[ωB97M-V//ωB97X-D3(BJ)] gas-phase dissociation Ru(CO)3(py)⁺ → Ru(CO)3 + pyridine⁺, py: pyridine (remark: not checked against measurements): fragmentation energy at 0 K = 4.50 eV
[ωB97M-V//ωB97X-D3(BJ)] dissociation of gaseous OsO3F⁺ into OsO2F and O⁺ (remark: not checked against measurements; unsure, as CCSD(T) disagrees): fragmentation energy at 0 K = 7.59 eV
[ωB97M-V//ωB97X-D3(BJ)] gas-phase elimination of atomic chlorine from Zn(SiCl3)Cl⁺ yielding Zn(SiCl3)⁺ (remark: not checked against measurements): fragmentation energy at 0 K = 1.78 eV
[ωB97M-V//ωB97X-D3(BJ)] gas-phase dissociation Ti(MeCp)Br3⁺ → Ti(MeCp)Br2 + Br⁺ (remark: not checked against measurements; far from the other functionals): fragmentation energy at 0 K = 5.50 eV
[ωB97M-V//ωB97X-D3(BJ)] the gas-phase dissociation TeCl(NH2)⁻ → TeCl⁻ + NH2 (remark: not checked against measurements): fragmentation energy at 0 K = 1.52 eV
[ωB97M-V//ωB97X-D3(BJ)] gas-phase dissociation ZnH(OiPr)⁻ → Zn(OiPr) + H⁻ (remark: not checked against measurements; the ion is at best metastable): fragmentation energy at 0 K = 2.63 eV
[ωB97M-V//ωB97X-D3(BJ)] gas-phase dissociation Ir(allyl)(CO)3⁺ → Ir(allyl)(CO)2⁺ + CO (remark: not checked against measurements; far from the other functionals): fragmentation energy at 0 K = 1.12 eV
[ωB97M-V//ωB97X-D3(BJ)] gas-phase elimination of an atomic chlorine anion from SiCl3(OAc)⁻ to leave SiCl2(OAc) (remark: not checked against measurements): fragmentation energy at 0 K = 1.77 eV
[ωB97M-V//ωB97X-D3(BJ)] the gas-phase dissociation GeCl2(NH2)2⁺ → GeCl(NH2)2 + Cl⁺ (remark: not checked against measurements): fragmentation energy at 0 K = 7.59 eV
[ωB97M-V//ωB97X-D3(BJ)] gas-phase dissociation B(tBu)Cl2⁺ → B(tBu)Cl⁺ + Cl (remark: not checked against measurements): fragmentation energy at 0 K = 1.93 eV
[ωB97M-V//ωB97X-D3(BJ)] dissociation of rearranged RuO2H2⁺ into RuO2H and H⁺ in the gas phase (remark: not checked against measurements): fragmentation energy at 0 K = 6.22 eV
[ωB97M-V//ωB97X-D3(BJ)] gas-phase elimination of an atomic bromine anion from BBrI⁻ to leave BI (remark: not checked against measurements): fragmentation energy at 0 K = 1.42 eV
[ωB97M-V//ωB97X-D3(BJ)] the gas-phase dissociation AlH2(vinyl)⁻ → AlH2⁻ + C2H3 (remark: not checked against measurements): fragmentation energy at 0 K = 3.06 eV
[ωB97M-V//ωB97X-D3(BJ)] the gas-phase dissociation TeMe(SH)⁺ → TeMe⁺ + SH (remark: not checked against measurements): fragmentation energy at 0 K = 2.58 eV
[ωB97M-V//ωB97X-D3(BJ)] the gas-phase dissociation IrMeCl⁻ (rearranged) → IrCl + CH3⁻ (remark: not checked against measurements; unsure, as CCSD(T) disagrees; includes a large, rough spin-orbit shift; a ground state's spin is unsure): fragmentation energy at 0 K = 4.78 eV
[ωB97M-V//ωB97X-D3(BJ)] gas-phase dissociation MoCl5(NHMe)⁺ → MoCl5⁺ + NHMe (remark: not checked against measurements; the ion is at best metastable): fragmentation energy at 0 K = 1.70 eV
[ωB97M-V//ωB97X-D3(BJ)] gas-phase dissociation Ge2H4⁻ → GeH2⁻ + GeH2, parent molecule: digermene (remark: not checked against measurements): fragmentation energy at 0 K = 2.12 eV
[ωB97M-V//ωB97X-D3(BJ)] gas-phase elimination of an atomic fluorine anion from SOF3⁻ to leave SOF2 (remark: not checked against measurements): fragmentation energy at 0 K = 1.93 eV
[ωB97M-V//ωB97X-D3(BJ)] gas-phase dissociation ZrCpCl2⁺ → ZrCpCl⁺ + Cl (remark: not checked against measurements): fragmentation energy at 0 K = 4.47 eV
[ωB97M-V//ωB97X-D3(BJ)] the gas-phase dissociation CH2FBr⁺ → CH2F⁺ + Br (remark: not checked against measurements): fragmentation energy at 0 K = 1.14 eV
[ωB97M-V//ωB97X-D3(BJ)] gas-phase elimination of atomic hydrogen from AlH2Cl⁺ yielding AlHCl⁺ (remark: not checked against measurements): fragmentation energy at 0 K = 0.19 eV
[ωB97M-V//ωB97X-D3(BJ)] gas-phase dissociation CoCp(CO)(NH3)⁻ (in loosely held pieces) → CoCp(CO)⁻ + NH3 (remark: not checked against measurements; spin-contaminated): fragmentation energy at 0 K = 0.25 eV
[ωB97M-V//ωB97X-D3(BJ)] the gas-phase dissociation RuCpCl⁻ → RuCp⁻ + Cl (remark: not checked against measurements; a ground state's spin is unsure): fragmentation energy at 0 K = 5.24 eV
[ωB97M-V//ωB97X-D3(BJ)] the gas-phase dissociation BCl2(O2CH)⁻ → BCl2 + O2CH⁻ (remark: not checked against measurements): fragmentation energy at 0 K = 3.01 eV
[ωB97M-V//ωB97X-D3(BJ)] gas-phase dissociation Mo(CO)2(CNMe)⁺ → Mo(CO)(CNMe)⁺ + CO, CNMe: methyl isocyanide (remark: not checked against measurements; unsure, as CCSD(T) disagrees; a ground state's spin is unsure): fragmentation energy at 0 K = 1.15 eV
[ωB97M-V//ωB97X-D3(BJ)] the gas-phase dissociation IrCp(CO)(N2)⁺ → IrCp(CO) + N2⁺ (remark: not checked against measurements; a ground state's spin is unsure): fragmentation energy at 0 K = 10.29 eV
[ωB97M-V//ωB97X-D3(BJ)] removal of one neutral hydrogen atom from gaseous BHBr⁻ to leave BBr⁻ (remark: not checked against measurements): fragmentation energy at 0 K = 3.50 eV
[ωB97M-V//ωB97X-D3(BJ)] InCl2⁺ formation via neutral loss of OCH2CF3 from InCl2(OCH2CF3)⁺ in the gas phase (remark: not checked against measurements): fragmentation energy at 0 K = 1.36 eV
[ωB97M-V//ωB97X-D3(BJ)] gas-phase dissociation GaMe2(OAc)⁻ (rearranged) → GaMe(OAc) + CH3⁻ (remark: not checked against measurements; the ion is at best metastable): fragmentation energy at 0 K = 3.09 eV
[ωB97M-V//ωB97X-D3(BJ)] gas-phase dissociation HfCp(OH)3⁺ → HfCp(OH)2 + OH⁺ (remark: not checked against measurements): fragmentation energy at 0 K = 10.09 eV
[ωB97M-V//ωB97X-D3(BJ)] gas-phase elimination of atomic fluorine from SiF3(SH)⁺ yielding SiF2(SH)⁺ (remark: not checked against measurements): fragmentation energy at 0 K = 4.03 eV
[ωB97M-V//ωB97X-D3(BJ)] dissociation of gaseous LaHCl2⁺ into LaHCl and Cl⁺ (remark: not checked against measurements): fragmentation energy at 0 K = 9.60 eV